Formula	System	Method	Remark	Result
Sb in place of one W atom in the top plane of the W(110) surface	-	rev-vdW-DF2	this method missed its lab check on pure metals	substitutional impurity formation energy (μ_Sb set by gaseous SbH3 minus 3/2 H2, μ_W by bulk solid W) -2.87 eV; energy of the impurity at this site relative to the same kind of site 4.4 Å deep (negative means more stable here) -3.56 eV
Br_Ir defect 0.6 Å beneath the Si-terminated (011) surface of IrSi	off-site relaxation of Br, indices for a cell with b < a < c	RPBE on rescaled rev-vdW-DF2 geometries	the same calculation in rev-vdW-DF2 missed its lab check on pure metals; metastable, as the impurity lies lower away from the site	energy to replace one iridium atom with bromine, referred to gaseous HBr less half a molecule of H2 and to solid iridium 0.64 eV
Al/Ni-terminated NiAl(110) with one Ni atom 0.2 Å below the surface replaced by In	In displaced from the lattice site after relaxation	BEEF-vdW on rescaled rev-vdW-DF2 geometries	the same calculation in rev-vdW-DF2 missed its lab check on pure metals	E_sub (In from InH3(g) − 3/2 H2(g), Ni to FM bulk Ni) -1.63 eV; energy of the impurity at this site relative to the same kind of site 4.2 Å deep (negative means more stable here) -2.94 eV
Mo_W defect 1.2 Å beneath the Si-terminated surface of tetragonal WSi2(112)	-	BEEF-vdW on rescaled rev-vdW-DF2 geometries	the same calculation in rev-vdW-DF2 missed its lab check on pure metals	substitution energy of Mo for W relative to bulk Mo and bulk W -0.52 eV; energy of the impurity at this site relative to the same kind of site 5.1 Å deep (negative means more stable here) -0.03 eV
Si-terminated (112) slab of tetragonal MoSi2 with Rh substituted at one Si site 2.5 Å below the surface	-	rev-vdW-DF2	this method missed its lab check on pure metals	substitution energy of Rh for Si relative to bulk Rh and bulk Si 1.54 eV; energy of the impurity at this site relative to the same kind of site 4.4 Å deep (negative means more stable here) -0.80 eV
one B atom replacing one Al atom 4.0 Å under the Al-terminated (110) face of Al3Ta	-	rev-vdW-DF2	this method missed its lab check on pure metals	substitutional impurity formation energy (μ_B set by gaseous BH3 minus 3/2 H2, μ_Al by bulk solid Al) 0.31 eV
Cu in place of one Rh atom 0.2 Å below the Al/Rh-terminated RhAl(110) surface	-	RPBE on rescaled rev-vdW-DF2 geometries	the same calculation in rev-vdW-DF2 missed its lab check on pure metals	substitution energy of Cu for Rh relative to bulk Cu and bulk Rh 1.15 eV; energy of the impurity at this site relative to the same kind of site 4.3 Å deep (negative means more stable here) -0.81 eV
Si/Ti-terminated C54-TiSi2(131) with one Ti atom at 2.8 Å depth replaced by I	a < b < c setting, I relaxes off-site	r2SCAN+rVV10 on rescaled rev-vdW-DF2 geometries	the same calculation in rev-vdW-DF2 missed its lab check on pure metals; a host atom moved far off its site; metastable, as a structure with a displaced host atom lies over 1 eV lower	energy to replace one titanium atom with iodine, referred to gaseous HI less half a molecule of H2 and to solid titanium 6.23 eV
Zn in place of one Al atom in the top plane of the Al/Co-terminated CoAl(110) surface	-	r2SCAN+rVV10 on rescaled rev-vdW-DF2 geometries	the same calculation in rev-vdW-DF2 missed its lab check on pure metals; the slab may have a lower magnetic state	substitution energy of Zn for Al relative to bulk Zn and bulk Al 1.07 eV; energy of the impurity at this site relative to the same kind of site 4.1 Å deep (negative means more stable here) -0.21 eV
single hafnium atom substituted into the copper lattice 2.5 Å beneath the (110) face	-	rev-vdW-DF2	this method missed its lab check on pure metals	substitution energy of Hf for Cu relative to bulk Hf and bulk Cu 0.00 eV; energy of the impurity at this site relative to the same kind of site 3.7 Å deep (negative means more stable here) -0.29 eV
Ti_Nb defect 1.2 Å beneath the Si-terminated (10-12) surface of NbSi2	-	r2SCAN+rVV10 on rescaled rev-vdW-DF2 geometries	the same calculation in rev-vdW-DF2 missed its lab check on pure metals	substitution energy of Ti for Nb relative to bulk Ti and bulk Nb -0.06 eV; energy of the impurity at this site relative to the same kind of site 4.1 Å deep (negative means more stable here) -0.17 eV
substitutional Pt at the Al site 5.5 Å below the Al-terminated γ-TiAl(110) surface	4-atom cell indexing	rev-vdW-DF2	this method missed its lab check on pure metals	substitution energy of Pt for Al relative to bulk Pt and bulk Al -1.20 eV
F in place of one Ti atom 4.2 Å below the TiN(100) surface	F relaxes off the site	rev-vdW-DF2	this method missed its lab check on pure metals; run without spin, though it may be magnetic	energy to replace one titanium atom with fluorine, referred to gaseous HF less half a molecule of H2 and to solid titanium 6.39 eV
substitutional Au on the Pd site in amorphous Pd78Cu6Si16	averaged over sites	PBEsol on r2SCAN geometries	not checked against measurements; a learned potential made the glass	site-substitution energy against elemental bulk Au and Pd 0.31 eV
W_Si defect 0.4 Å beneath the Sc-terminated (010) surface of ScSi	axes c < a < b	BEEF-vdW on rescaled rev-vdW-DF2 geometries	the same calculation in rev-vdW-DF2 missed its lab check on pure metals	substitution energy of W for Si relative to bulk W and bulk Si 3.63 eV
Cl in place of one Rh atom 2.2 Å below the stepped Rh(211) surface	Cl relaxes off the site	rev-vdW-DF2	this method missed its lab check on pure metals; metastable, as the impurity lies over 1 eV lower away from the site	energy to replace one rhodium atom with chlorine, referred to gaseous HCl less half a molecule of H2 and to solid rhodium 2.92 eV; energy of the impurity at this site relative to the same kind of site 4.5 Å deep (negative means more stable here) -0.52 eV
Sb in place of one Al atom 2.4 Å below the Al(111) surface	-	BEEF-vdW on rescaled rev-vdW-DF2 geometries	the same calculation in rev-vdW-DF2 missed its lab check on pure metals	substitutional impurity formation energy (μ_Sb set by gaseous SbH3 minus 3/2 H2, μ_Al by bulk solid Al) -0.24 eV; energy of the impurity at this site relative to the same kind of site 4.7 Å deep (negative means more stable here) -0.09 eV
substitutional Ru on the Ir site in amorphous Ir45Ta55	averaged over sites	RPBE on r2SCAN geometries	not checked against measurements; a learned potential made the glass; only 2 sites gave a value	site-substitution energy against elemental bulk Ru and Ir 0.49 eV
single bromine atom substituted into the titanium lattice 2.2 Å beneath the (0001) face	-	rev-vdW-DF2	this method missed its lab check on pure metals; magnetic, but relaxed without spin	energy to replace one titanium atom with bromine, referred to gaseous HBr less half a molecule of H2 and to solid titanium 0.91 eV; energy of the impurity at this site relative to the same kind of site 4.5 Å deep (negative means more stable here) 0.27 eV
Ga in place of one Al atom 2.1 Å below the Al/Ru-terminated RuAl(110) surface	-	RPBE on rescaled rev-vdW-DF2 geometries	the same calculation in rev-vdW-DF2 missed its lab check on pure metals	substitutional impurity formation energy (μ_Ga set by gaseous GaH3 minus 3/2 H2, μ_Al by bulk solid Al) -0.40 eV; energy of the impurity at this site relative to the same kind of site 4.2 Å deep (negative means more stable here) 0.02 eV
one B atom replacing one Si atom 4.2 Å under the Si-terminated (10-12) face of TaSi2	-	BEEF-vdW on rescaled rev-vdW-DF2 geometries	the same calculation in rev-vdW-DF2 missed its lab check on pure metals	substitutional impurity formation energy (μ_B set by gaseous BH3 minus 3/2 H2, μ_Si by bulk solid Si) 0.62 eV
C substituting for one Ru atom 0.8 Å beneath the stepped Ru(10-15) surface	C displaced from the lattice site after relaxation	RPBE on rescaled rev-vdW-DF2 geometries	the same calculation in rev-vdW-DF2 missed its lab check on pure metals	formation energy of substitutional C at the Ru site with respect to CH4(g) − 2 H2(g) and Ru(s) 3.51 eV; energy of the impurity at this site relative to the same kind of site 3.9 Å deep (negative means more stable here) -0.87 eV
Sb in place of one Si atom 3.1 Å below the Si-terminated PtSi(011) surface	axes b < a < c	rev-vdW-DF2	this method missed its lab check on pure metals	substitutional impurity formation energy (μ_Sb set by gaseous SbH3 minus 3/2 H2, μ_Si by bulk solid Si) 0.09 eV; energy of the impurity at this site relative to the same kind of site 5.1 Å deep (negative means more stable here) 0.01 eV
Zn substituting for one Al atom in the top layer of Al/Ir-terminated IrAl(110)	-	r2SCAN+rVV10 on rescaled rev-vdW-DF2 geometries	the same calculation in rev-vdW-DF2 missed its lab check on pure metals	substitution energy of Zn for Al relative to bulk Zn and bulk Al 1.24 eV; energy of the impurity at this site relative to the same kind of site 4.4 Å deep (negative means more stable here) -0.15 eV